{"compound": "monoclinic BaSn₃S₄(120) slab", "space_group": "No. 14", "method": "r²SCAN+rVV10", "surface energy [J/m²]": 0.4}
{"compound": "trigonal CaCd₂P₂(0001) slab", "space_group": "No. 164", "method": "r2SCAN", "surface energy [J/m²]": 0.5}
{"compound": "MnNi2In4", "space_group": "P4/mmm", "system": "(101) surface", "method": "r2SCAN", "surface energy [J/m²]": 1.1}
{"compound": "monoclinic NbBr₄ (niobium tetrabromide)", "space_group": "No. 12", "system": "(111̄) surface plane", "method": "r²SCAN+rVV10", "surface energy [J/m²]": 0.3}
{"compound": "Er2Fe3Al", "space_group": "R-3m", "system": "(10-17) surface", "method": "r2SCAN", "surface energy [J/m²]": 1.7}
{"compound": "monoclinic AgHgSbSe₂(111) slab", "space_group": "No. 11", "method": "r²SCAN+rVV10", "remark": "perhaps lowered by a distortion", "surface energy [J/m²]": 0.2}
{"compound": "orthorhombic NiRh₂(013) slab", "space_group": "No. 71", "method": "r2SCAN", "surface energy [J/m²]": 2.0}
{"compound": "ZrMoAl", "space_group": "Amm2", "system": "(111) surface", "method": "r2SCAN", "surface energy [J/m²]": 2.3}
{"compound": "fcc La", "space_group": "Fm-3m", "system": "(331) surface", "method": "r2SCAN", "surface energy [J/m²]": 0.8}
{"compound": "Pr2Pt2In", "space_group": "P4/mbm", "system": "(100) surface", "method": "r2SCAN", "surface energy [J/m²]": 1.1}
{"compound": "orthorhombic La₃IrSn(111) slab", "space_group": "No. 62", "method": "r2SCAN", "surface energy [J/m²]": 0.8}
{"compound": "InAl3N4", "space_group": "Cm", "system": "(010) surface", "method": "r2SCAN", "surface energy [J/m²]": 2.0}
{"compound": "KY(SeO3)2", "space_group": "Pnma", "system": "(001) surface", "method": "r2SCAN", "surface energy [J/m²]": 0.4}
{"compound": "tetragonal Fe₃Ir₄(001) slab", "space_group": "No. 139", "method": "r2SCAN", "surface energy [J/m²]": 2.9}
{"compound": "monoclinic As₂S₅ (arsenic pentasulfide)", "space_group": "No. 14", "system": "(102) surface plane", "method": "r²SCAN+rVV10", "surface energy [J/m²]": 0.1}
{"compound": "tetragonal La₄Cu(310) slab", "space_group": "No. 87", "method": "PBEsol", "surface energy [J/m²]": 0.8}
{"compound": "orthorhombic Ni₇Zn₂Ga₃(013) slab", "space_group": "No. 69", "system": "spin-unpolarized", "method": "r2SCAN", "surface energy [J/m²]": 1.6}
{"compound": "orthorhombic NbW₃Mo₂(110) slab", "space_group": "No. 74", "method": "r2SCAN", "surface energy [J/m²]": 3.5}
{"compound": "rhombohedral Zr₆Ti₁₂O(101̄1) slab", "space_group": "No. 166", "method": "r2SCAN", "surface energy [J/m²]": 1.9}
{"compound": "tetragonal ordered Cd₀.₇₅Zn₀.₂₅S(110) slab", "space_group": "No. 121", "method": "r2SCAN", "surface energy [J/m²]": 0.5}
{"compound": "tetragonal CaZnBi₂(114) slab", "space_group": "No. 139", "method": "r2SCAN", "surface energy [J/m²]": 0.5}
{"compound": "tetragonal CaAl₂SnAs₄(102) slab", "space_group": "No. 121", "method": "r²SCAN+rVV10", "surface energy [J/m²]": 0.7}
{"compound": "BaZnSbF", "space_group": "P4/nmm", "system": "(114) surface", "method": "r2SCAN", "surface energy [J/m²]": 0.5}
{"compound": "LiCa4B3N6", "space_group": "Im-3m", "system": "(321) surface", "method": "r2SCAN", "remark": "may be polar", "surface energy [J/m²]": 1.4}
{"compound": "cubic Tl₂B₁₂H₁₂ (thallium dodecahydro-closo-dodecaborate)", "space_group": "No. 202", "system": "(110) surface plane", "method": "r²SCAN+rVV10", "surface energy [J/m²]": 0.2}
{"compound": "monoclinic Cs₄Sb₂O₅(201̄) slab", "space_group": "No. 8", "method": "r²SCAN+rVV10", "surface energy [J/m²]": 0.3}
{"compound": "Ag2BeSiSe4", "space_group": "I-4", "system": "(110) surface", "method": "r2SCAN", "surface energy [J/m²]": 0.5}
{"compound": "cubic CaTiO3", "space_group": "Pm-3m", "system": "(110) surface", "method": "r2SCAN", "surface energy [J/m²]": 0.9}
{"compound": "hexagonal Sc₃Zr₂In₃(101̄0) slab", "space_group": "No. 193", "method": "r2SCAN", "surface energy [J/m²]": 1.3}
{"compound": "orthorhombic Al₅Sb₃Te₃(010) slab", "space_group": "No. 25", "method": "r2SCAN", "surface energy [J/m²]": 0.6}
{"compound": "hexagonal ScFe₆Ge₆(101̄1) slab", "space_group": "No. 191", "method": "r2SCAN", "surface energy [J/m²]": 1.5}
{"compound": "monoclinic BaMg₃GeN₄(001) slab", "space_group": "No. 8", "method": "r2SCAN", "remark": "may be polar", "surface energy [J/m²]": 1.2}